First-principles data

Crystal; Symmetry; System; Functional; Remark; Result
Fe3 Ir1; No. 59; (1 0 0) surface, 8.0 Å thick layer; WC; doubtful; "density of states within about 0.2 eV of the Fermi level 1.147 states/eV per atom; spin polarisation near the Fermi level -19.65 %; largest spin moment on one atom 2.226 μB"
Al1 Mg2 Pd5; No. 55; -; DFT (PBEsol); -; "density of states within about 0.4 eV of the Fermi level 0.241 states/eV per atom; shear modulus (Hill average) 59.16 GPa; Young's modulus (Hill average) 156.2 GPa; Poisson's ratio (Hill average) 0.320; longitudinal speed of sound in a polycrystal 5.099 km/s; transverse speed of sound in a polycrystal 2.624 km/s"
β-lead dioxide; -; (0 0 1) surface, 6.8 Å thick layer; SCAN; -; ionization energy 7.1 eV
ordered Ta0.5Nb2.5Ir; No. 115; neutral antisite Ir on the Ta sublattice (Ir_Ta), 32-atom supercell; HSE06 hybrid DFT; -; density of states within about 0.4 eV of the Fermi level 0.534 states/eV per atom
Zr6MoAg; C2/m; Pb substituting for Mo, 1 in 4; HSE06 hybrid DFT; -; density of states within about 0.4 eV of the Fermi level 0.807 states/eV per atom
Pt2 S2 Te4 Zr1; No. 156; -; r2SCAN+rVV10; -; "lattice constant a 3.846 Å; lattice constant c 17.07 Å"
Al1 In1 Te3; No. 14; (0 1 0) surface, 4.1 Å thick layer; r2SCAN meta-GGA; -; "mean distance to the nearest neighbour 2.578 Å; distance between the film's outermost nuclei 3.123 Å; shortest distance between two atoms 2.539 Å"
Al2 Rh1 Ta1; No. 123; -; HSEsol; -; density of states within about 0.2 eV of the Fermi level 0.252 states/eV per atom